Calculated properties

With PBEsol, we obtain for Ag2AlGaO4 in P2/m (remark: doubtful) a mean high-frequency relative permittivity of 6.165 and a polarization-averaged long-wavelength refractive index of 2.483.
Calculations on CdK2P2Rb2 in R-3m, #166 with PBEsol (remark: doubtful) yield a mean high-frequency relative permittivity of 5.077 and a polarization-averaged long-wavelength refractive index of 2.253.
Calculations on ClCu3I2 in Imm2, #44 with PBEsol (remark: doubtful) yield a mean high-frequency relative permittivity of 6.449 and a polarization-averaged long-wavelength refractive index of 2.539.
Calculations on NaO2Sb in C2/c, #15 with PBEsol (remark: doubtful) yield a mean high-frequency relative permittivity of 4.702 and a polarization-averaged long-wavelength refractive index of 2.168.